With DFT (r2SCAN), we obtain for GaN:Hf (P63mc, [Hf] = 1.2×10²¹ cm⁻³, 2.78% of Ga sites) (periodic array of neutral dopants, at the undoped r2SCAN lattice, no spin-orbit coupling) (remark: not checked against measurements) an electron–dopant scattering potential (rms matrix element × cell volume) for states 0.61 Å⁻¹ apart and 1.21 eV from the band edge of 15 eV Å³.
Calculations on inward hopping of H at the Si termination of Mo3Si(110) (the most weakly bound atom of an adsorbed layer of 10.3 H atoms/nm² (7 per cell), with the others left on the surface, from its most stable site up to 2.15 Å deep to that 2.15 to 4.3 Å deep) with RPBE on rescaled rev-vdW-DF2 geometries (remark: not checked against measurements) yield an overall barrier height excluding zero-point energy of 0.77 eV.
With hybrid DFT (HSE06), we obtain for the Ti_{Zr}-Ge_{Zr} associate in monoclinic zirconia [P2_1/c] (charge +1, spin 1/2, about C1 symmetry, nucleus: O with 1 Ti at 2.02 Å, 2 Zr at 2.23 to 2.35 Å and 1 O at 2.30 Å, with the most spin) (remark: a lower, rearranged state exists) a ¹⁷O A-tensor eigenvalue of smallest magnitude of 48.7 MHz, a ¹⁷O A-tensor eigenvalue of intermediate magnitude of 49.7 MHz, a ¹⁷O HFC principal value Aii (greatest in magnitude) of -283 MHz and an A_iso^core(¹⁷O) of 96.7 MHz.
Calculations on the reactant complex of the gas-phase protolysis Ru(Me-amd)2(CO)2 + N2H4 → Ru(Me-amd)(NH2NH)(CO)2 + HMe-amd (singlet; HMe-amd: N,N'-dimethylacetamidine, Me-amd: N,N'-dimethylacetamidinate) with ωB97X-D3(BJ) yield a ΔS with respect to the free reactants at 298 K and 1 bar of -194.9 J/(mol K) and a Hirshfeld group charge Q of the atoms originating from the first reactant of -0.12 e.
Calculations on the thermal ALD cycle Ir(CH2CHCH2)(CO)3 / purge / H2O2 / purge for Ir on Ir(111) (doses: 10 Pa for 2 s then 100 Pa for 10 s, with 5 s purges) with a mean-field microkinetic model on rev-vdW-DF2 (worse than guessing on published processes) (remark: this model missed its lab check; the model has no sink for the precursor's carbon, so any that stays limits growth; no sign that the precursor is stable; rests on which adsorbates are assumed to crowd each other; the precursor may go on decomposing, so the real window may end far lower; the film may be impure; by-products leave only because the model's crowding weakens their binding; near this end, growth that counts as self-limited may still rise with the dose) yield an upper bound of the ALD temperature window, 50–400 °C scan of 250 °C.
Calculations on the point defect H_{i} in zircon (ZrSiO4) (in the lowest form on its migration path) with DFT (PBEsol) (remark: not checked against measurements) yield a charge-state -1 relaxation volume, Fermi level pinned to the valence band edge of 3.0 Å3 and a charge-state -1 relaxation volume, Fermi level pinned to the conduction band edge of -1.2 Å3.
With DFT (r2SCAN), we obtain for an O atom (bonded to 3 In and 1 Zn; 3.00 Å from the defect) at an O vacancy (charge 0; the missing O was bonded to 3 In and 2 Zn; nearest metals In at 1.5 Å, In at 2.3 Å, In at 2.4 Å, Zn at 2.4 Å and Zn at 2.5 Å) in amorphous In-Ga-Zn oxide (In:Ga:Zn = 4:1:1) (remark: not checked against measurements; a learned potential made the glass; with the core hole its sign may differ) an O 1s BE shift (initial state only) vs. mean O BE of the defect-free film of 0.28 eV and a change in the atom's initial-state O 1s binding energy on introducing the defect of 0.21 eV.
Calculations on Mg on Hf's site next to Ti on Hf's site in HfZrO4 [Pc] (polar orthorhombic phase, Hf and Zr in alternate (001) planes, charge -2, atom: Mg with 7 O at 2.05 to 2.52 Å, part of the defect) with DFT (r2SCAN) yield a Mg Bader charge q (ground state) of 1.71 e.
Calculations on monoclinic ZrO2 (P21/c) alloyed with Ba and Mo at 3.12% and 3.12% of the metal sites, respectively (stress-free, one quasi-random Zr30BaMoO64 cell) with r2SCAN+rVV10 yield a β of 98.6 ° and a volume per cation site of 35.22 Å3.
With r2SCAN on r2SCAN+rVV10 geometries, we obtain for 2H-MoSe2 (P63/mmc) with C on 2.08% of the Se sites (6.7×10²⁰ cm⁻³) (bulk layered crystal, periodic array of neutral dopants, at the undoped r2SCAN+rVV10 lattice, no spin-orbit coupling) (remark: not checked against measurements; other states lie between the host-like edges) a theoretical doping-induced band gap change between the host-like band edges of 0.137 eV.
With PW6B95-D3(BJ)//ωB97X-D3(BJ), we obtain for the ligand redistribution TaH2Br3(g) + BH3(g) → TaH3Br2(g) + BH2Br(g) (remark: not checked against measurements) a reaction enthalpy ΔHr (298 K) of 69.4 kJ mol⁻¹.
Calculations on an O atom (bonded to 1 In and 2 Zn; 3.01 Å from the defect) at an O vacancy (charge 0; the missing O was bonded to 2 In, 1 Ga and 1 Zn; nearest metals In at 1.8 Å, Zn at 1.9 Å, In at 2.3 Å, Zn at 3.2 Å and Ga at 3.2 Å) in amorphous In-Ga-Zn-O (In:Ga:Zn = 1:3:2) with LAK on r2SCAN geometries (remark: such values missed their lab check; a learned potential made the glass; includes a lasting rearrangement of the glass) yield a ¹⁷O quadrupolar coupling constant C_Q of 5.32 MHz.
With DD-PBE0 on r2SCAN geometries, we obtain for an extra Au atom in amorphous SiO2 (charge +3, Fermi level at mid-gap, mean over cells' lowest sites) (remark: not checked against measurements; a learned potential made the glass; charge or spin leaves the guest in some cells; an electronic state is unsure; this method may prefer other sites) an E_sol vs. isolated Au atom of 7.82 eV.
Calculations on the Si_{Al}-Li_{Al} associate in w-aluminum nitride (charge 0, spin 1/2, about C1 symmetry, nucleus: Al with 4 N at 1.86 to 1.92 Å, 1.88 Å from the atom with the most spin) with r2SCAN on HSE06 geometries yield a ²⁷Al nuclear quadrupole coupling constant (NQCC) of -4.48 MHz and an atomic spin population (Voronoi partitioning) of -0.003 electrons.
With DFT (r2SCAN), we obtain for interstitial F in amorphous Ga-Zn oxide (Ga:Zn = 1:2) (charge -1, as a fluoride ion, with F bonded to Zn at 2.04 Å, Zn at 2.11 Å, Zn at 2.14 Å) (remark: a learned potential made the glass) an ω_max of the defect (harmonic, host fixed) of 328 cm⁻¹ and an atoms-in-molecules (AIM) charge on that fluorine atom of -0.80 e.
Calculations on Ti(CH3)Cl3(ads) → TiCl3(ads) + CH3(ads) on Al3Ti(110) with Al termination with optB88-vdW//rev-vdW-DF2 (remark: the same calculation in rev-vdW-DF2 missed its lab check; the program warned about an electronic state) yield an activation energy from the adsorbed reactant of 0.64 eV and a transition-state energy relative to the gas-phase reactant of -1.61 eV.